Calculated properties

orthorhombic cesium manganese sulfide (Cs2MnS2) [Ibam, No. 72] was studied in DFT (r2SCAN), where its max. atomic moment equals 4.11 μB, its net magnetization equals 0.00 T and its FM stabilisation energy against the most favourable competing order equals -149 meV per magnetic atom.

Within DFT (r2SCAN), tetragonal titanium tungsten carbide (Ti4WC5) [I4/m, No. 87] is found to have a shear elastic modulus of 221 GPa and a Young's modulus E of 529 GPa.

orthorhombic samarium tritelluride [Cmcm, No. 63] was studied in r²SCAN+D4, where its calculated density equals 7.16 g/cc, its E_hull (compound itself excluded from the hull) equals -20 meV/atom and its Fermi-level density of states equals 0.20 per eV per atom.

Within r²SCAN+rVV10, Heusler Au2ZrIn [Fm-3m] is found to have a shear elastic modulus of 29 GPa and a Young's modulus E of 82 GPa.

Cu2HgSnTe2S2 [C2] was studied in r²SCAN+rVV10, where its E_form of the lowest-energy stoichiometric antisite pair equals 0.17 eV.

a D022 TlPd3(100) slab was studied in DFT (r2SCAN), where its work function φ equals 4.58 eV.

rhombohedral strontium gallium oxide (Sr3Ga2O6) [R3c, No. 161] was studied in hybrid DFT (HSE06), where its calculated VBM–CBM gap equals 4.68 eV.

GaSiO3 [C2/c] was studied in DFT (r2SCAN), where its calculated density equals 4.33 g/cc, its E_hull (compound itself excluded from the hull) equals 199 meV/atom and its atomization energy per atom equals 5.53 eV/atom.

tetragonal SnCd2SiP4 [I-4, No. 82] was studied in hybrid DFT (HSE06), where its calculated VBM–CBM gap equals 1.96 eV.

an orthorhombic intermetallic ZrTiIr(102) slab [Pnma, No. 62] was studied in DFT (r2SCAN), where its γ_surf equals 2.09 J m⁻².

Within DFT (r2SCAN), orthorhombic intermetallic Y2Ag5Al5 [Pmmm, No. 47] is found to have a cell volume per atom of 18.8 Å³ per atom.

Within DFT (r2SCAN), monoclinic Pd12Ni12Si24C [Pm, No. 6] (non-spin-polarized) is found to have a calculated density of 6.80 g/cc, an atomization energy per atom of 5.00 eV/atom and a Fermi-level density of states of 0.278 per eV per atom.

The (010) face of orthorhombic magnesium tungsten boride (MgWB) [Cmcm, No. 63] was studied in BEEF-vdW, on RPBE's structures, where its ΔE_ads of H* (DFT, BEEF-vdW) equals -0.04 eV, its CO adsorption energy (BEEF-vdW) equals -1.06 eV and its BEEF-vdW adsorption energy difference E_ads(H) − E_ads(CO) equals 1.02 eV.

The (10-10) surface of SrTa4O11 [P6322] was studied in DFT (r2SCAN), where its γ_surf equals 1.23 J m⁻².

triclinic WBi8Sb3S16Br4 [P-1, No. 2] was studied in r²SCAN+rVV10, where its calculated density equals 6.55 g/cc, its E_hull (compound itself excluded from the hull) equals 84 meV/atom and its atomization energy per atom equals 3.34 eV/atom.

wollastonite-type calcium metagermanate was studied in DFT (r2SCAN), where its calculated density equals 3.69 g/cc, its E_hull (compound itself excluded from the hull) equals 12 meV/atom and its atomization energy per atom equals 5.42 eV/atom. Measurements on CaGeO3 (P-1) find a density of 3.75 g/cm³ (wollastonite type).

Within HSEsol, Mg8Cd23GeSe32 [P-42m] is found to have a calculated VBM–CBM gap of 1.11 eV.

V4BC2 [Cmcm] was studied in DFT (r2SCAN), where its magnetization M equals 0.00 μ_B/atom.

Within hybrid DFT (HSE06), tetragonal SnHgCuAgSe4 [I-4, No. 82] is found to have a calculated smallest direct gap of 0.37 eV and a calculated band gap in the presence of spin-orbit coupling of 0.31 eV.

an orthorhombic intermetallic KPtIn3(101) slab [Pnma, No. 62] was studied in RPBE (remark: on (101), next to Pt), where its RPBE dissociative adsorption energy of H2 (adjacent fragments) equals 0.20 eV.

Within r²SCAN+rVV10, rhombohedral carbonyl sulfide [R3m, No. 160] is found to have a hole polaron level above the VBM of 1.12 eV and a STH binding energy of 0.251 eV.

Within r²SCAN+rVV10, orthorhombic strontium zirconium selenide [Pnma, No. 62] is found to have a cell volume per atom of 25.8 Å³ per atom.

CsBi5Te8 [C2/m] was studied in r²SCAN+rVV10, where its calculated density equals 6.85 g/cc, its E_hull (compound itself excluded from the hull) equals 19 meV/atom and its atomization energy per atom equals 2.79 eV/atom.

Within r²SCAN+rVV10, orthorhombic yttrium bismuth sulfide (Y6BiS4) [Cmcm, No. 63] is found to have a Wulff shape elongation of 1.12, a flatness of the minimum-surface-energy crystal shape of 1.056, a percentage of total facet area from the dominant form in the equilibrium morphology of 47 %, a weighted surface energy of the Wulff shape of 0.99 J m⁻², an E_f of a 5 nm nanoparticle of -1.692 eV/atom and a sphericity of the Wulff shape of 0.89.